Computed values

IrNb3Te6 (P6322) was studied in DFT (r2SCAN), where its iridium 5d density of states at the Fermi energy per eV per iridium atom equals 0.84, its niobium 4d density of states at the Fermi energy per eV per niobium atom equals 0.88, its tellurium 5s density of states at the Fermi energy per eV per tellurium atom equals 0.037 and its tellurium 5p density of states at the Fermi energy per eV per tellurium atom equals 0.19. Within DFT (r2SCAN), ordered LaGe$_{0.5}$Si$_{1.5}$ (Pmm2) is found to have a lanthanum 5d density of states at the Fermi energy per eV per lanthanum atom of 0.60, a lanthanum 4f density of states at the Fermi energy per eV per lanthanum atom of 0.20, a germanium 4s density of states at the Fermi energy per eV per germanium atom of 0.099, a germanium 4p density of states at the Fermi energy per eV per germanium atom of 0.33 and a silicon 3p density of states at the Fermi energy per eV per silicon atom of 0.33. Within DFT (r2SCAN), Li4ZrNbTe2O12 (P1) is found to have a zirconium 4d density of states at the Fermi energy per eV per zirconium atom of 0.13, a niobium 4d density of states at the Fermi energy per eV per niobium atom of 0.45, a tellurium 5s density of states at the Fermi energy per eV per tellurium atom of 0.30, a tellurium 5p density of states at the Fermi energy per eV per tellurium atom of 0.016 and an oxygen 2p density of states at the Fermi energy per eV per oxygen atom of 0.083. Sc$_3$La (Imm2) was studied in DFT (r2SCAN), where its lanthanum 5d density of states at the Fermi energy per eV per lanthanum atom equals 0.88, its lanthanum 4f density of states at the Fermi energy per eV per lanthanum atom equals 0.18 and its scandium 3d density of states at the Fermi energy per eV per scandium atom equals 1.31. Ta$_3$BaSe$_6$ (P6$_3$/mcm) was studied in r²SCAN+rVV10, where its barium 5d density of states at the Fermi energy per eV per barium atom equals 0.15, its tantalum 5d density of states at the Fermi energy per eV per tantalum atom equals 1.00 and its selenium 4p density of states at the Fermi energy per eV per selenium atom equals 0.093. Within DFT (r2SCAN), Ni$_2$Fe (C2/m) is found to have an iron 3d density of states at the Fermi energy per eV per iron atom of 0.65 and a nickel 3d density of states at the Fermi energy per eV per nickel atom of 0.61. Ag$_4$Mg$_3$Y (P4/mmm) was studied in DFT (r2SCAN), where its yttrium 4d density of states at the Fermi energy per eV per yttrium atom equals 1.28 and its silver 4d density of states at the Fermi energy per eV per silver atom equals 0.043. Within DFT (r2SCAN), LaAgAsO (P4/nmm) is found to have a lanthanum 5d density of states at the Fermi energy per eV per lanthanum atom of 0.14, a lanthanum 4f density of states at the Fermi energy per eV per lanthanum atom of 0.055, a silver 4d density of states at the Fermi energy per eV per silver atom of 0.32, an arsenic 4s density of states at the Fermi energy per eV per arsenic atom of 0.016, an arsenic 4p density of states at the Fermi energy per eV per arsenic atom of 1.50 and an oxygen 2p density of states at the Fermi energy per eV per oxygen atom of 0.083. Within DFT (r2SCAN), LaMgSn (P63/mmc) is found to have a lanthanum 5d density of states at the Fermi energy per eV per lanthanum atom of 1.26, a lanthanum 4f density of states at the Fermi energy per eV per lanthanum atom of 0.12, a tin 5s density of states at the Fermi energy per eV per tin atom of 0.008 and a tin 5p density of states at the Fermi energy per eV per tin atom of 0.14. RuMoB (Pnma) was studied in DFT (r2SCAN), where its molybdenum 4d density of states at the Fermi energy per eV per molybdenum atom equals 0.67, its ruthenium 4d density of states at the Fermi energy per eV per ruthenium atom equals 0.44 and its boron 2p density of states at the Fermi energy per eV per boron atom equals 0.077. Within DFT (r2SCAN), Sn$_6$Rh$_4$Ca (I$\bar{4}$2m) is found to have a calcium 3d density of states at the Fermi energy per eV per calcium atom of 0.12, a rhodium 4d density of states at the Fermi energy per eV per rhodium atom of 0.32, a tin 5s density of states at the Fermi energy per eV per tin atom of 0.025 and a tin 5p density of states at the Fermi energy per eV per tin atom of 0.19. Within DFT (r2SCAN), Al$_4$Ag$_5$ (P$\bar{1}$) is found to have a silver 4d density of states at the Fermi energy per eV per silver atom of 0.034 and an aluminum 3p density of states at the Fermi energy per eV per aluminum atom of 0.22. Ir$_7$Hf$_4$Si$_6$ (Im$\bar{3}$m) was studied in DFT (r2SCAN), where its hafnium 5d density of states at the Fermi energy per eV per hafnium atom equals 0.31, its iridium 5d density of states at the Fermi energy per eV per iridium atom equals 0.20 and its silicon 3p density of states at the Fermi energy per eV per silicon atom equals 0.079. Within DFT (r2SCAN), RuLa$_2$Ge$_3$ (Fmmm) is found to have a lanthanum 5d density of states at the Fermi energy per eV per lanthanum atom of 0.60, a lanthanum 4f density of states at the Fermi energy per eV per lanthanum atom of 0.089, a ruthenium 4d density of states at the Fermi energy per eV per ruthenium atom of 1.17, a germanium 4s density of states at the Fermi energy per eV per germanium atom of 0.012 and a germanium 4p density of states at the Fermi energy per eV per germanium atom of 0.37. Within DFT (r2SCAN), Sn$_2$Y$_3$Si$_2$ (C2/m) is found to have an yttrium 4d density of states at the Fermi energy per eV per yttrium atom of 0.64, a tin 5s density of states at the Fermi energy per eV per tin atom of 0.014, a tin 5p density of states at the Fermi energy per eV per tin atom of 0.24 and a silicon 3p density of states at the Fermi energy per eV per silicon atom of 0.15. Within DFT (r2SCAN), InRu$_6$Hf$_5$ (Immm) is found to have a hafnium 5d density of states at the Fermi energy per eV per hafnium atom of 0.15, a ruthenium 4d density of states at the Fermi energy per eV per ruthenium atom of 0.15, an indium 5s density of states at the Fermi energy per eV per indium atom of 0.035 and an indium 5p density of states at the Fermi energy per eV per indium atom of 0.22.